{"compound": "monoclinic HfO2", "space_group": "P21/c", "system": "Ca on Hf's site next to interstitial Li, charge 0, spin 1/2, about C1 symmetry, nucleus: Hf with 7 O at 2.07 to 2.17 Å, 2.07 Å from the atom with the most spin", "method": "DD-PBE0 on HSE06 geometries", "remark": "this charge is never the stable one", "integrated spin magnetization in the atom's Voronoi volume [electrons]": -0.018}
{"compound": "SiH3SiH2 adsorbed on a CoSi(100) surface terminated by cobalt and silicon and already carrying 1.9 cyclopentadienyl ligands per square nanometer", "system": "1.56 nm² cell", "method": "optB88-vdW//rev-vdW-DF2", "remark": "the same calculation in rev-vdW-DF2 missed its lab check on clean surfaces; the clean surface's cell may differ in width", "adsorption energy penalty vs. the clean surface (positive = weaker binding) [eV]": -0.03}
{"compound": "α-cristobalite SiO2(101) surface with 4.9 single silanol groups per nm²", "system": "band of the bend of OH bonded to Si (mixed with the Si-O stretch of OH bonded to Si; one mode per cell) at the reacting site after the step O-HfCl3* + H2S → O-HfCl2(SH)* + HCl (earlier: HfCl4 binds at O-H and loses Cl as HCl), 1.6 nm² cell", "method": "r2SCAN+rVV10", "remark": "not checked against measurements; the product may have lower forms", "infrared band strength per cell for out-of-plane polarisation [km/mol]": 9.3}
{"compound": "hexagonal NbN", "space_group": "P-6m2", "system": "solute Os atoms, rich limits set by the pure elements or spontaneous vacancies, ignoring other compounds", "method": "optB86b-vdW on r2SCAN geometries", "remark": "the same calculation in r2SCAN missed its lab check", "Nb-rich equilibrium activation enthalpy of diffusion via V_Nb, with its most stable site as the zero of energy [eV]": 5.96, "N-rich equilibrium activation enthalpy of diffusion via V_Nb, with its most stable site as the zero of energy [eV]": 3.29}
{"compound": "bare Ir(111)", "system": "C atom (in C6H18HfN3; bonded to 3 H and N; C-N 1.47 Å; one of 5 alike) of the adsorbed product of the step Hf(NMe2)4 → Hf(NMe2)3* + NMe2*, coverage 0.98 per nm²", "method": "RPBE ΔSCF on r2SCAN+rVV10 geometries", "remark": "not checked against measurements; the product may have lower forms", "core-level C 1s binding-energy shift (relative to C bonded to 3 H and N in gaseous Hf(NMe2)4, a mean over 8 such atoms, after adding the adsorbate-free surface's work function) [eV]": -0.21}
{"compound": "GaF3(01-12) with one added GaF3 unit", "system": "reaction Ga(OCH3)2* + F* + CH3OH(g) → Ga(OCH3)3* + HF(g) at the added Ga atom (originally bonded to 6 F), 2.01 nm² cell", "method": "RPBE//r2SCAN+rVV10", "remark": "not checked against measurements", "ΔE_uptake of the ligand [eV]": 0.21}
{"compound": "α-GaN", "system": "Be–Mn complex (Be_i–Mn_Ga), in its lowest form at each charge", "method": "DFT-HSE06", "remark": "the pair may not be bound; not checked against measurements", "minimum principal component of the elastic dipole tensor, charge state +3, Fermi level at the valence band maximum (positive for expansion) [eV]": 6.6, "intermediate principal value of the force dipole tensor (elastic dipole, positive for dilation of the crystal) in the +3 charge state, EF at the valence band top [eV]": 9.2, "maximum eigenvalue of the elastic dipole tensor Pij for q = +3 and EF = E_VBM (positive = expansive) [eV]": 15.3}
{"compound": "4H-SiC", "space_group": "P6_3mc", "system": "F–C complex (F_i–C_Si), on the hexagonal site of Si, net spin 1 μB at charge 0 and 0 μB at charge -1, in a metastable form at charge -1", "method": "DFT-HSE06", "remark": "one charge is never the lowest (negative U); the pair isn't bound at some charges; such values missed their lab check", "ΔE_rel at q = 0, initial geometry q = -1 [eV]": 0.92, "Huang-Rhys parameter for charge state 0, from the relaxed geometry of charge state -1": 21, "effective vibrational energy ħΩ of the charge 0 state along the 0/-1 configuration coordinate [meV]": 41, "ΔE_rel at q = -1, initial geometry q = 0 [eV]": 0.51, "Huang-Rhys parameter for charge state -1, from the relaxed geometry of charge state 0": 12, "effective vibrational energy ħΩ of the charge -1 state along the 0/-1 configuration coordinate [meV]": 36}
{"compound": "W diffusion along the symmetric tilt grain boundary of hcp Ru with boundary plane (11-23) and tilt axis [1-100]", "method": "DFT-r2SCAN", "remark": "this method missed its lab check", "relative energy of substitutional W, referenced to the most stable W state there [eV]": 0.00, "energy of the W–vacancy pair on the Ru lattice sites above the W ground-state configuration there [eV]": 1.65, "energy difference between the W interstitial or interstitialcy and the most stable state of W there [eV]": 1.75}
{"compound": "RhO(cod)* → Rh(cod)* + O* over the Rh(100) slab", "system": "cod: 1,5-cyclooctadiene", "method": "rev-vdW-DF2", "remark": "this method missed its lab check; the saddle has no imaginary mode on a rigid slab", "Ea from the adsorbed reactant [eV]": 0.17}
{"compound": "Al(C2H5)Cl(ads) → AlCl(ads) + C2H5(ads) on Al/Cu-terminated θ CuAl2(101)", "method": "RPBE//rev-vdW-DF2", "remark": "this method puts whole depositions too far uphill", "surface reaction energy ΔE, each adsorbate in its own cell [eV]": -0.02}
{"compound": "amorphous In-Ga-Zn oxide (In:Ga:Zn = 5:1:3)", "system": "O atom (neighbours Zn at 1.98 Å (which has 5 O), In at 2.13 Å (6 O), In at 2.20 Å (4 O), In at 2.23 Å (6 O); 3.9 Å from the defect) at an O vacancy holding one H (charge -1; as H on metal; the missing O was bonded to 4 In; nearest metals In at 1.8 Å, In at 1.9 Å, In at 2.1 Å, In at 2.8 Å and Ga at 3.7 Å)", "method": "r2SCAN ΔSCF", "remark": "not checked against measurements; a learned potential made the glass; it may ionize in a larger cell; metals trap two of the electrons, and in HSE06 such forms are almost never as stable as charge +1; without the cell's charged background, about 0.2 eV higher per unit of positive charge", "O 1s XPS binding energy shift vs. the mean over O atoms in the defect-free film [eV]": -0.38}
{"compound": "reaction Co(cyclo[C(CHCH3)CHCHCHCH])(EtCp)* → Co(EtCp)* + cyclo[C(CHCH3)CHCHCHCH]* on Co/Si-terminated CoSi2(110)", "method": "RPBE//rev-vdW-DF2", "Ea from the adsorbed reactant [eV]": 0.46}
{"compound": "In-Ga-Zn oxide (amorphous, 10:1:1 metal atomic ratio)", "system": "O atom (bonded to 3 In and 1 Ga; 2.51 Å from the defect) at an O vacancy with one H 2.5 Å away (charge -1; as H on metal; the missing O was bonded to 2 In and 1 Ga; the metals nearest to the vacant site are In at 1.4 Å, Ga at 1.6 Å, In at 2.2 Å, In at 3.2 Å and In at 3.5 Å)", "method": "DFT-r2SCAN", "remark": "not checked against measurements; a learned potential made the glass; metals trap two of the electrons, and in HSE06 such forms are almost never as stable as charge +1; without the cell's charged background, about 0.2 eV higher per unit of positive charge; with the core hole its sign may differ", "initial-state O 1s binding energy relative to the average for oxygen in the defect-free film [eV]": 0.62, "initial-state oxygen 1s core-electron binding energy minus that of the same atom without the defect [eV]": 0.33}
{"compound": "β-Si3N4(0001) with 6.0 F and 6.0 NH per nm²", "system": "C atom (in C11H13Hf; bonded to H, 2 C and Hf; one of 10 alike) of reacted HfCp2Me2 (split into C11H13FHf (with F from the slab, with no bond to the surface) and CH3 (on Si)), coverage 0.67 per nm²", "method": "r2SCAN+rVV10", "remark": "other products may be lower", "C-H bond distance [Å]": 1.08, "min. C-C bond distance [Å]": 1.41, "maximum C–C bond length [Å]": 1.42, "C-Hf bond distance [Å]": 2.51, "height relative to the topmost heavy atom of the surface before adsorption [Å]": 2.5}
{"compound": "pristine (10-10)-oriented slab of wurtzite-phase ZnO", "system": "Zn atom (in C2H5Zn; bonded to C, and to O of the surface) of the adsorbed product of the step ZnEt2 → ZnEt* + Et*, coverage 0.75 per nm²", "method": "PBEsol ΔSCF on r2SCAN+rVV10 geometries", "remark": "its lab check passed, but had no case like this; the product may have lower forms", "XPS chemical shift of Zn 2p3/2 from the substrate component [eV]": 1.45}
{"compound": "hexagonal TaN", "space_group": "P-6m2", "system": "I at an interstitial site (I_i), most stable site, I takes a site of N and pushes that atom out, I next to 4 N and 6 Ta, host N displaced off the lattice sites, I taken from HI with release of H2", "method": "r2SCAN+rVV10 on rescaled r2SCAN geometries", "remark": "not checked against measurements; the small cell strains the interstitial, raising its energy", "solution energy without ZPE correction [eV]": 16.04, "dissolution energy with r2SCAN zero-point correction [eV]": 16.08}
{"compound": "model 3 of the SiO2/Si(001) interface", "system": "Si dangling bond (backed by three Si, a centre of the Pb family) near the interface, 0.9 Å into the Si from interface 1, total charge 0, reaction: Si-H + H2O → Si-OH + H2", "method": "r2SCAN+rVV10", "remark": "one path at one site in one model; the reactants have a lower arrangement; not checked against measurements", "forward reaction barrier [eV]": 1.27, "ΔE_rxn [eV]": -0.51}
{"compound": "amorphous In-Ga-O with In:Ga = 1:1", "system": "O atom (bonded to 2 In and 1 Ga; 2.71 Å from the defect) at an O vacancy with one H 3.4 Å away (charge -1; as H on metal; the missing O was bonded to 3 In and 1 Ga; the metals nearest to the vacant site are In at 1.5 Å, In at 2.0 Å, Ga at 2.2 Å, In at 3.3 Å and Ga at 3.6 Å)", "method": "LAK on r2SCAN geometries", "remark": "such values missed their lab check; a learned potential made the glass; metals trap two of the electrons, and in HSE06 such forms are almost never as stable as charge +1", "oxygen-17 quadrupolar coupling C_Q [MHz]": 3.68}
{"compound": "pristine surface of amorphous InGaZnO4", "system": "C atom (bonded to 3 H and Al; one of 2 alike) of intact adsorbed AlMe2(OiPr), coverage 0.86 per nm²", "method": "r2SCAN ΔSCF on r2SCAN+rVV10 geometries", "remark": "not checked against measurements; one small patch, and a learned potential made the glass", "initial-state part of the C 1s shift (relative to C bonded to 3 H and Al in gaseous AlMe2(OiPr)) [eV]": 0.11}
{"compound": "orthorhombic ZrSi2", "space_group": "Cmcm", "system": "Mo at an interstitial site (Mo_i)", "method": "DFT-r2SCAN", "remark": "not checked against measurements", "dissolution energy of Mo, referenced to bulk Mo [eV]": 1.31}
{"compound": "monoclinic ZrO2", "space_group": "P21/c", "system": "Mg on Zr's site next to N on O's site, charge +3, at a 3-fold site of O, C1 symmetry, local vibrational mode: the 3rd highest of 3", "method": "DFT-r2SCAN", "fraction of the mode's kinetic energy on one O atom 1.27 Å from the defect N atom": 0.43, "fraction of the mode's kinetic energy on one O atom 1.26 Å from the defect N atom": 0.42, "mode kinetic energy fraction on the defect N": 0.14}
{"compound": "Si52N56H16 supercell representing Si-rich amorphous SiN:H with 13 at% H", "system": "reaction Si-H + NH3 → Si-NH2 + H2 of one molecule with one Si-H bond, at one 1.48 Å bond picked as typical, with the attacked Si bonded to H at 1.48, N at 1.75, N at 1.76 and Si at 2.25 Å, and the leaving H to 1 Si, at the transition state", "method": "r2SCAN+rVV10", "remark": "the glass is a bond-switching model", "q_Bader(attacked Si) [e]": 1.86, "partial charge (Bader) on the leaving H [e]": -0.45, "Bader charge on the N atom of the molecule [e]": -1.53, "q_Bader(transferred H) [e]": 0.35}
{"compound": "cubic RuSi", "space_group": "Pm-3m", "system": "Ru-site K (KRu), rich limits set by the pure elements or spontaneous vacancies, ignoring other compounds", "method": "optB86b-vdW on r2SCAN geometries", "remark": "not checked against measurements; may not be converged with the cell's size", "K impurity formation energy in the Ru-rich limit, referenced to bulk K [eV]": 6.47, "K impurity formation energy in the Si-rich limit, referenced to bulk K [eV]": 5.87}